## a free-standing (111) film of 8 cation layers cut from monoclinic (P21/c) ZrO2, bare
LDA on r2SCAN+rVV10 geometries results
remark: not checked against measurements
surface formation energy (mean of both faces): 1.52 J/m2
excess energy over the monoclinic bulk crystal (space group P21/c): 292.9 meV per cation
absolute electrostatic potential energy difference between the vacuum regions on either side of the slab: 0.00 eV